compound  symmetry  case  method  remark  result
MgZnSe2  R3m  at p = 6 GPa  PBEsol  -  lowest optical phonon at the zone centre (negative if imaginary) 35.36 cm⁻¹
Hg5S2Se2Te  C222  -  Stillinger-Weber (force field)  -  volume 27.9 Å³/atom
Mn2OTe  P3m1  -  RPBE  -  energy of formation -0.48 eV/atom
manganese bromide  C2/m  (001) biaxial strain, ε = -0.8%  r2SCAN+rVV10  -  net moment 0.00 μB/atom
ScGe2TaO6  Fm-3m  -  PBE  -  volume 13.1 Å³/atom
CuInSn2O6  R3  -  MACE-MPA-0 (machine-learned potential)  -  volume 12.8 Å³/atom
Ni3Ag3Sn2  Pm  -  PBE  -  calculated band gap 0.00 eV
TaNbC2  R-3m  -  PBE  without LO-TO splitting  top optical phonon 661 cm-1
NiAs-type vanadium monosulfide  -  -  SCAN  -  density of states within about 0.2 eV of the Fermi level 0.729 states/eV per atom; mean Fermi velocity 3.532 10⁵ m/s
FePt2Ni  Cmmm  -  r²SCAN  -  density of states within about 0.4 eV of the Fermi level 0.846 states/eV per atom; largest spin moment on one atom 3.300 μB
Rb2AuCuO4  Amm2  -  PBEsol+U  -  mean electron mass 1.53 m_e
HfZr2TiSi4  Pm  -  PBEsol  -  density of states within about 0.2 eV of the Fermi level 0.267 states/eV per atom